Simulation summary

1. TiTa3 [No. 225]: SevenNet-l3i5 (machine-learned potential) G_VRH 15.73 GPa, polycrystalline Young's modulus (Hill) 45.77 GPa, second-order elastic constant C11 193.4 GPa, second-order elastic constant C12 156.4 GPa, second-order elastic constant C44 14.10 GPa, Hill-averaged Poisson ratio 0.455
2. CsKGe2As2 [P3m1]: PBEsol G_VRH 20.43 GPa, polycrystalline Young's modulus (Hill) 50.93 GPa, second-order elastic constant C11 62.05 GPa, second-order elastic constant C12 22.74 GPa, second-order elastic constant C13 18.86 GPa
3. Zr2MnIr2NiAl2 [P-4m2]: PET-OMat-S (machine-learned potential) G_VRH 65.47 GPa, polycrystalline Young's modulus (Hill) 174.4 GPa, second-order elastic constant C11 267.4 GPa, second-order elastic constant C12 115.3 GPa, second-order elastic constant C13 135.8 GPa, second-order elastic constant C33 246.9 GPa
4. Zr2Ni3 [No. 64]: SevenNet-0 (machine-learned potential) G_VRH 33.71 GPa, polycrystalline Young's modulus (Hill) 94.37 GPa, Hill-averaged Poisson ratio 0.400, polycrystalline longitudinal sound velocity 5.142 km s⁻¹, S-wave velocity of the polycrystalline material 2.103 km s⁻¹, Debye temperature from elastic wave velocities 283.5 K
5. Mo3Cu [Pm-3n]: PET-OMat-S (machine-learned potential) G_VRH 50.43 GPa, polycrystalline Young's modulus (Hill) 139.5 GPa, second-order elastic constant C11 317.2 GPa, second-order elastic constant C12 139.8 GPa, second-order elastic constant C44 33.91 GPa, Hill-averaged Poisson ratio 0.383
6. MgHg6S7 [R3m]: PET-OMAD-S (machine-learned potential) G_VRH 14.04 GPa, polycrystalline Young's modulus (Hill) 39.00 GPa, second-order elastic constant C11 78.90 GPa, second-order elastic constant C12 53.68 GPa, second-order elastic constant C13 42.98 GPa, second-order elastic constant C33 88.14 GPa
7. CrFe3 [R-3m]: MEAM (force field) G_VRH 85.52 GPa, polycrystalline Young's modulus (Hill) 222.0 GPa, second-order elastic constant C11 312.3 GPa, second-order elastic constant C12 124.7 GPa, second-order elastic constant C13 108.2 GPa, second-order elastic constant C33 339.6 GPa
8. Ni6Al5Ga [Cmmm]: MACE-MPA-0 (machine-learned potential) G_VRH 63.37 GPa, polycrystalline Young's modulus (Hill) 169.0 GPa, Hill-averaged Poisson ratio 0.333, polycrystalline longitudinal sound velocity 6.300 km s⁻¹, S-wave velocity of the polycrystalline material 3.150 km s⁻¹, Debye temperature from elastic wave velocities 458.7 K
9. SrMgIn2Ga2 [No. 164]: PET-OMat-S (machine-learned potential) G_VRH 12.83 GPa, polycrystalline Young's modulus (Hill) 34.34 GPa, second-order elastic constant C11 60.20 GPa, second-order elastic constant C12 41.74 GPa, second-order elastic constant C13 16.87 GPa, second-order elastic constant C33 53.71 GPa
10. MgCdHgSe3 [No. 20]: PET-MAD-S 1.6+D3(BJ) (machine-learned potential) G_VRH 14.55 GPa, polycrystalline Young's modulus (Hill) 39.66 GPa, Hill-averaged Poisson ratio 0.363, polycrystalline longitudinal sound velocity 3.437 km s⁻¹, S-wave velocity of the polycrystalline material 1.594 km s⁻¹, Debye temperature from elastic wave velocities 176.5 K
11. Co2NiCu2 [No. 12]: PET-OMat-S (machine-learned potential) G_VRH 73.19 GPa, polycrystalline Young's modulus (Hill) 192.0 GPa, Hill-averaged Poisson ratio 0.311, polycrystalline longitudinal sound velocity 5.454 km s⁻¹, S-wave velocity of the polycrystalline material 2.854 km s⁻¹, Debye temperature from elastic wave velocities 424.5 K
12. Ba2PtCu [No. 38]: PET-OMAD-S (machine-learned potential) G_VRH 17.26 GPa, polycrystalline Young's modulus (Hill) 44.20 GPa, energy difference ΔE with respect to the R3m phase 6.87 meV per atom, Hill-averaged Poisson ratio 0.280, polycrystalline longitudinal sound velocity 2.720 km s⁻¹, S-wave velocity of the polycrystalline material 1.503 km s⁻¹
13. PbGe8C [R3m]: MACE-MPA-0 (machine-learned potential) G_VRH 21.29 GPa, polycrystalline Young's modulus (Hill) 56.79 GPa, second-order elastic constant C11 89.16 GPa, second-order elastic constant C12 38.78 GPa, second-order elastic constant C13 39.71 GPa, second-order elastic constant C33 98.71 GPa
14. Cr2InC [R3m]: MACE-MPA-0 (machine-learned potential) G_VRH 66.88 GPa, polycrystalline Young's modulus (Hill) 172.2 GPa, second-order elastic constant C11 226.8 GPa, second-order elastic constant C12 94.61 GPa, second-order elastic constant C13 72.15 GPa, second-order elastic constant C33 283.5 GPa
15. CsScS2 [No. 194], lattice fixed to that of CsTmS2: PBEsol G_VRH 23.18 GPa, polycrystalline Young's modulus (Hill) 56.17 GPa, second-order elastic constant C11 62.98 GPa, second-order elastic constant C12 16.87 GPa, second-order elastic constant C13 14.31 GPa
16. Hf6ScGaN [P3m1]: PET-OMat-S (machine-learned potential) G_VRH 56.02 GPa, polycrystalline Young's modulus (Hill) 143.6 GPa, second-order elastic constant C11 189.8 GPa, second-order elastic constant C12 64.08 GPa, second-order elastic constant C13 72.79 GPa, second-order elastic constant C33 185.7 GPa
17. Ta2Mo3 [No. 139]: EAM (force field) G_VRH 94.96 GPa, polycrystalline Young's modulus (Hill) 250.2 GPa, second-order elastic constant C11 339.1 GPa, second-order elastic constant C12 172.5 GPa, second-order elastic constant C13 170.8 GPa, second-order elastic constant C33 349.7 GPa
18. TiMo [No. 12]: PET-OMAD-S (machine-learned potential) G_VRH 48.62 GPa, polycrystalline Young's modulus (Hill) 132.8 GPa, Hill-averaged Poisson ratio 0.366, polycrystalline longitudinal sound velocity 5.457 km s⁻¹, S-wave velocity of the polycrystalline material 2.510 km s⁻¹, Debye temperature from elastic wave velocities 337.9 K
19. LaAgPb [No. 186]: PET-MAD-S 1.6 (machine-learned potential) G_VRH 26.18 GPa, polycrystalline Young's modulus (Hill) 68.55 GPa, second-order elastic constant C11 100.3 GPa, second-order elastic constant C12 61.20 GPa, second-order elastic constant C13 37.14 GPa, second-order elastic constant C33 79.01 GPa
20. ZnMgSe2 [P1]: PET-OMAD-S (machine-learned potential) G_VRH 18.19 GPa, polycrystalline Young's modulus (Hill) 48.99 GPa, maximum zone-centre phonon frequency ω_max of the modelled cell 313.4 cm⁻¹, energy difference ΔE with respect to the Pmc21 ordered configuration 2.834 meV per atom, Hill-averaged Poisson ratio 0.346, polycrystalline longitudinal sound velocity 4.274 km s⁻¹
21. InAlBSb3 [Cc]: LDA G_VRH 36.30 GPa, polycrystalline Young's modulus (Hill) 91.24 GPa, maximum zone-centre phonon frequency ω_max of the modelled cell 554.0 cm⁻¹, energy per atom referenced to the Cm-ordered phase with 71% unlike pairs 0.721 meV per atom, Hill-averaged Poisson ratio 0.257, empirically predicted hardness H_V 5.482 GPa
22. Zn2SSe [No. 156]: SevenNet-l3i5 (machine-learned potential) G_VRH 24.59 GPa, polycrystalline Young's modulus (Hill) 65.20 GPa, second-order elastic constant C11 97.51 GPa, second-order elastic constant C12 50.10 GPa, second-order elastic constant C13 37.86 GPa, second-order elastic constant C33 114.2 GPa
23. SrAu2Se2 [C2/c]: PET-OMat-S (machine-learned potential) (remark: doubtful) G_VRH 7.40 GPa, polycrystalline Young's modulus (Hill) 20.46 GPa, Hill-averaged Poisson ratio 0.382, polycrystalline longitudinal sound velocity 2.215 km s⁻¹, S-wave velocity of the polycrystalline material 0.967 km s⁻¹, Debye temperature from elastic wave velocities 108.6 K
24. Ta3Mo4 [No. 139]: EAM (force field) G_VRH 92.52 GPa, polycrystalline Young's modulus (Hill) 244.1 GPa, second-order elastic constant C11 330.9 GPa, second-order elastic constant C12 171.4 GPa, second-order elastic constant C13 170.3 GPa, second-order elastic constant C33 337.7 GPa